- h-BN, Al<sub>B</sub>-Si<sub>B</sub>, at the measured lattice, charge -1, atom: Al with 4 N at 1.74 to 2.09 Å, part of the defect: r²SCAN Bader charge of Al (ground state) 2.40 e
- ZrSi<sub>2</sub> (Cmcm), interstitial Al (Al<sub>i</sub>) diffusion, cell edges c, a, b in order of increasing length: r²SCAN Bader charge of Al (in the lowest state) 2.00 e, magnetic moment of Al (in the lowest state) 0 μB, relaxation volume (in the lowest state) 18.7 Å³, shortest Al-Si distance (in the lowest state) 2.35 Å, shortest Al-Zr distance (in the lowest state) 2.89 Å
- TaN (P-62m), Al<sub>Ta</sub>, energetically preferred site among the inequivalent ones: r²SCAN Bader charge of Al 2.34 e, magnetic moment of Al 0 μB, relaxation volume -2.3 Å³, shortest Al-N distance 1.93 Å
- adsorbate-free Al(111), surface Al atom (bonded to 9 Al, and to O of the adsorbate; level with the adsorbate-free surface's top heavy atom; one of 4 alike) beside the adsorbed product of the step O2 → O* + O* (O2 dissociates at its O-O bond), θ = 0.91 nm⁻²: r²SCAN on r²SCAN+rVV10 geometries (remark: the product may have lower forms) Bader charge of Al (ground state) 0.64 e, Bader charge of Al (with the core hole, counting its charge) -0.62 e, range of the initial-state Al 2p3/2 shifts over the like atoms (highest less lowest) 0.09 eV
- pristine monoclinic HfO<sub>2</sub>(001), Al atom (bonded to 3 C, and to O of the surface) of intact adsorbed AlMe3, θ = 0.95 nm⁻²: r²SCAN on r²SCAN+rVV10 geometries (remark: the surface is metastable, as it has a lower form; at best metastable, as a reacted form is lower) Bader charge of Al (ground state) 2.33 e, Bader charge of Al (with the core hole, counting its charge) 2.47 e, adsorbate's gain of Bader electrons with the core hole (which overstates the charge transfer) 0.22